DFT results

compound & space group & system & method & result \\
\hline
B-tantalum pentoxide & - & biaxially strained by +2.4% in the (001) plane & GGA-PBEsol & ΔE vs. the undeformed cell 10.92 meV atom⁻¹; ⟨σ_∥⟩ (tension positive) 6.275 GPa \\
Ti3SiO8 & C2/m, #12 & biaxially strained by -2% in the (001) plane & rigid-ion Morse (force field) & ΔE vs. the undeformed cell 11.70 meV atom⁻¹; ⟨σ_∥⟩ (tension positive) -9.611 GPa \\
W7Mo & C2/m, #12 & biaxially strained by +1.5% in the (001) plane & EAM (force field) & ΔE vs. the undeformed cell 11.95 meV atom⁻¹; ⟨σ_∥⟩ (tension positive) 7.894 GPa \\
wurtzite indium antimonide & - & under biaxial strain of +2% in the (0001) plane, other dimensions fixed & LDA & ΔE vs. the undeformed cell 8.751 meV atom⁻¹; ⟨σ_∥⟩ (tension positive) 2.016 GPa \\
CdCl2 (cadmium chloride) & R-3m, #166 & shear strain of +3% between the [1-100] and [0001] directions & optB88-vdW & ΔE vs. the undeformed cell 0.496 meV atom⁻¹; τ 0.202 GPa \\
AlBNAs & R3m & -0.75% biaxial strain in the (10-10) plane & GGA-PBEsol & ΔE vs. the undeformed cell 1.673 meV atom⁻¹; ⟨σ_∥⟩ (tension positive) -2.815 GPa \\
Sr3GaNbO7 & I4mm, #107 & biaxially strained by -2% in the (001) plane & GGA-PBEsol & ΔE vs. the undeformed cell 8.897 meV atom⁻¹; ⟨σ_∥⟩ (tension positive) -5.202 GPa \\
rock-salt cesium chloride & - & uniaxial strain ∥ [110]: -1% & PET-OMAD-S (machine-learned potential) & ΔE vs. the undeformed cell 0.184 meV atom⁻¹; uniaxial tensile stress (negative in compression) -0.135 GPa \\
wurtzite zinc selenide & - & biaxially strained by +1% in the (0001) plane & Stillinger-Weber (force field) & ΔE vs. the undeformed cell 1.575 meV atom⁻¹; ⟨σ_∥⟩ (tension positive) 1.133 GPa \\
CsCl-type LaZn & Pm-3m, #221 & biaxially strained by -2% in the (111) plane & PET-OMAD-S (machine-learned potential) & ΔE vs. the undeformed cell 6.411 meV atom⁻¹; ⟨σ_∥⟩ (tension positive) -2.113 GPa \\
Ge3Si5 & Pmm2, #25 & biaxially strained by +3% in the (001) plane & GFN1-xTB (tight binding) & ΔE vs. the undeformed cell 14.34 meV atom⁻¹; ⟨σ_∥⟩ (tension positive) 3.225 GPa \\
KCd4P3 & R-3m, #166 & biaxially strained by +1.5% in the (0001) plane & PET-OMAD-S (machine-learned potential) & ΔE vs. the undeformed cell 3.586 meV atom⁻¹; ⟨σ_∥⟩ (tension positive) 1.571 GPa \\